Calculated properties

r2SCAN meta-GGA predicts that a Ga atom (neighbours O at 1.84, 1.86, 1.88 and 1.88 Å; nearest metal Ga at 3.08 Å; 4.24 Å from the defect) at an O vacancy (charge +1; the missing O was bonded to 3 Ga and 1 Zn; nearest metals Ga at 1.7 Å, Ga at 2.1 Å, Ga at 2.1 Å, Zn at 2.7 Å and Ga at 3.5 Å) in gallium zinc oxide (amorphous, 5 Ga per 1 Zn) (remark: not checked against measurements; a learned potential made the glass; this method's Ga and In couplings were 30 to 70% too small in two measured radicals; the isotropic part lacks core polarization; this form is never the stable one in HSE06) has an a_iso for ⁶⁹Ga of 73.1 MHz, a smallest-magnitude principal value of the ⁶⁹Ga hyperfine tensor of 70.0 MHz, an intermediate-magnitude principal component of the gallium-69 hyperfine interaction of 70.2 MHz and a ⁶⁹Ga hyperfine tensor eigenvalue of greatest magnitude of 78.9 MHz.
r2SCAN meta-GGA predicts that a Ga atom (neighbours O at 1.78, 1.84 and 1.87 Å; nearest metal In at 2.67 Å; 2.27 Å from the defect) at an O vacancy holding one H (charge 0; as H on metal; the missing O was bonded to 1 In and 2 Ga; nearest metals In at 1.9 Å, Ga at 2.0 Å, Ga at 2.3 Å, Ga at 3.2 Å and Ga at 3.6 Å) in indium gallium oxide (amorphous, 1 In per 5 Ga) (remark: not checked against measurements; a learned potential made the glass; this method's Ga and In couplings were 30 to 70% too small in two measured radicals; the isotropic part lacks core polarization; this form is never the stable one in HSE06) has an a_iso for ⁶⁹Ga of 1114 MHz, a smallest-magnitude principal value of the ⁶⁹Ga hyperfine tensor of 1052 MHz, an intermediate-magnitude principal component of the gallium-69 hyperfine interaction of 1053 MHz and a ⁶⁹Ga hyperfine tensor eigenvalue of greatest magnitude of 1237 MHz.